Task: estimate the optB88-vdW result for CHf₃N₂ [P-3m1, #164].
Answer: N(E) within ~0.2 eV of EF 0.258 states/eV per atom

Q: What does PBEsol give for KP₂Sb [Fd-3m, #227] (remark: without LO-TO splitting)?
A: The highest Γ-point phonon frequency is 345 cm⁻¹.

Task: estimate the MACE-MPA-0 (machine-learned potential) result for Cu2GeSiO6 [R3].
Answer: elastic stiffness constant C11 312.0 GPa, elastic stiffness constant C12 172.1 GPa, elastic stiffness constant C13 109.1 GPa, elastic stiffness constant C33 254.7 GPa and elastic stiffness constant C44 -18.22 GPa

Q: What does PBEsol give for MgMnSeTe [Pm, #6] (+2% strain along the [001] axis, no transverse cell relaxation)?
A: The ⟨dNN⟩ is 2.747 Å, the distance from tellurium to the closest atom in its first coordination shell is 2.817 Å and the longest center-to-vertex distance in the Te coordination polyhedron is 2.986 Å.

Q: What does PBE+U give for B₃C₃Fe₄O₁₅ [R3, #146]?
A: The net spin moment is 0.04 Bohr magnetons per atom.

Q: What does rev-vdW-DF2 give for hexagonal Ge2Sb2Te5 [P-3m1] (-2% uniaxial strain along [11-20])?
A: The E_strained − E_unstrained is 2.464 meV atom⁻¹ and the uniaxial stress σ (positive in tension) is -1.326 GPa.

Task: estimate the PBE result for AlAs₄In₃ [P3m1, #156].
Answer: D_calc 4.971 g/cm³, ⟨dNN⟩ 2.601 Å, lattice constant a 4.283 Å, c-axis lattice parameter 14.11 Å and first-shell ⟨d⟩ at the As site 2.628 Å

Q: What does LDA give for AgCuNiSn [R3m, #160] (under an applied pressure of 10 GPa)?
A: The theoretical band gap is 0.00 eV.